[DFT-PBEsol] trigonal CaNa2O2 (P-3m1, #164): theoretical direct gap Eg,dir = 2.728 eV